Within DFT (LDA), Zr3Te2S2Se2 (space group Cm) is found to have a calculated bandgap energy of 0.0 eV. Within DFT (r2SCAN), Ga$_{2}$NP (space group R3m) (+3% (0001) biaxial strain, out-of-plane dimension fixed) is found to have a calculated bandgap energy of 0.0 eV. Within PBEsol+DMFT, ZrMoSe$_{2}$Te$_{2}$ (space group P$\bar{6}$m2) is found to have a calculated bandgap energy of 0.0 eV. Pb3S2Br2 (space group C2/m) was studied in AM05, where its calculated bandgap energy equals 1.4 eV. In$_{6}$NP$_{2}$As$_{3}$ (space group P3m1) was studied in hybrid DFT (HSE06), where its calculated bandgap energy equals 0.0 eV. Within DD-RSH-CAM, K$_{2}$PdS$_{3}$ (space group C2/m) is found to have a calculated bandgap energy of 1.6 eV. nickel diselenide (NiSe$_{2}$) (space group P$\bar{3}$m1) (+2.4% (0001) biaxial strain, out-of-plane dimension fixed) was studied in rVV10, where its calculated bandgap energy equals 0.0 eV. Within HSE12s, V4SnN2O (space group P-6m2) is found to have a calculated bandgap energy of 0.0 eV. ScAlCO (space group P6$_{3}$mc) (under uniaxial strain of +1.6% in the [1$\bar{1}$00] direction) was studied in hybrid DFT (HSE06), where its calculated bandgap energy equals 2.1 eV. Within DD-RSH-CAM, Mg$_{2}$CdZnS$_{4}$ (space group Amm2) is found to have a calculated bandgap energy of 4.1 eV. Within hybrid DFT (HSE06), Cu$_{2}$PS$_{4}$ (space group I$\bar{4}$2m) (ε$_{biax}$ = +1.2% in the (001) plane) is found to have a calculated bandgap energy of 0.0 eV. CaMgAsO$_{4}$F (space group C2/c) was studied in hybrid DFT (HSE06), where its calculated bandgap energy equals 6.3 eV. Within hybrid DFT (HSE06), ε-indium sulfide (at a pressure of 4 GPa) is found to have a calculated bandgap energy of 1.8 eV. Measurements on In2S3 (I41/amd) at ambient pressure find a band gap of 2.1 eV. Cd3HgSe4 (space group R3m) (on the lattice of Cd3HgS4) was studied in DD-r2SCANH, where its calculated bandgap energy equals 1.3 eV. Ag2ZnAsS4 (space group I-42m) (on the lattice of Cu2ZnAsS4) was studied in DFT (PBEsol), where its calculated bandgap energy equals 0.0 eV. Within hybrid DFT (HSE06), EuPd$_{2}$Pt$_{2}$Ag (space group Imm2) is found to have a calculated bandgap energy of 0.0 eV. SbAsS$_{3}$ (space group Pmn2$_{1}$) was studied in DSH, where its calculated bandgap energy equals 1.7 eV. Measurements on SbAsS3 (amorphous) find an optical gap of 1.93 eV (film, 298 K, indirect allowed Tauc fit, as-prepared, optical transmission). NaAg$_{2}$ScCl$_{6}$ (space group R$\bar{3}$) (under uniaxial strain of -1% in the [1$\bar{1}$00] direction) was studied in hybrid DFT (HSE06) (remark: doubtful: the cell may not be fully relaxed), where its calculated bandgap energy equals 4.6 eV. BaRh2GeP (space group Fmm2) was studied in DFT (r2SCAN), where its calculated bandgap energy equals 0.0 eV. Within hybrid DFT (HSE06), Cd$_{3}$Hg$_{2}$SeTe$_{4}$ (space group R3m) (-2.4% (10$\bar{1}$0) biaxial strain, out-of-plane dimension fixed) is found to have a calculated bandgap energy of 0.7 eV. Within optB88-vdW, Pt$_{2}$CuAl (space group P4/mbm) (keeping the Pt$_{2}$PdAl lattice) is found to have a calculated bandgap energy of 0.0 eV. InGa$_{2}$AlSb$_{4}$ (space group Amm2) (ε$_{biax}$ = -1% in the (100) plane) was studied in B3LYP, where its calculated bandgap energy equals 1.1 eV. Within hybrid DFT (HSE06), scandium(III) sulfide (Sc$_{2}$S$_{3}$) (space group P2$_{1}$/m) is found to have a calculated bandgap energy of 2.4 eV. When Sc2S3 (Fddd) is measured, the band gap is 2.8 eV. Within rev-vdW-DF2, Cd$_{4}$ZnS$_{4}$Se (space group R3m) is found to have a calculated bandgap energy of 0.9 eV.